Within GLLB-SC, TlGaS2 (thallium gallium disulfide) (space group I4/mcm, tetragonal) is found to have a hole conductivity effective mass (directional harmonic mean) of 0.822 m_0.

Mg2ZnO3 (space group P-3m1) (+2.4% biaxial strain in the (0001) plane) was studied in rigid-ion Morse (force field), where its strain-induced change in total energy equals 11.41 meV per atom and its avg. in-plane stress (+ = tension) equals 7.814 GPa.

Within r2SCAN meta-GGA, cesium tin(IV) iodide double perovskite is found to have an electron effective mass m* of 0.25 m_0.

Within MACE-MPA-0 (machine-learned potential), Li2CoNiO4 (space group I-4m2) is found to have a volume of 9.0 Å3/atom.